formula, symmetry, case, theory, remark, vertical emission energy for radiative electron capture by the 0 state [eV]
orthorhombic HfO2, No. 29, hafnium-site aluminum (AlHf), r2SCAN with HSE06 band edges, such peaks were too low in GaN; this method missed its lab check on levels, 3.78